First-principles data

fluorinated bixbyite In2O3(111), with 3.4 F per nm², top In atom (originally bonded to 3 O and 3 F) carrying 2 Me2amd (the surface has 2 F fewer; Me2amd = N,N'-dimethylacetamidinate), 1.78 nm² cell by r2SCAN+rVV10 (remark: a state may be metastable) -> net Bader charge on the In atom 1.90 e, total Bader charge on the ligands -0.98 e, displacement of the In atom toward the vacuum 0.30 Å, d_min(In–surface) 2.13 Å, number of unbroken bonds between the In atom and the surface 4
AlN(101̄0) surface without adsorbates, reaction In (adatom) + Al (top layer) → In (top layer) + Al (adatom) (incorporation of an adatom), 1.23 nm² cell by r2SCAN+rVV10 (remark: includes a rearrangement of the surface) -> Bader charge of the In atom (in the top layer) 0.67 e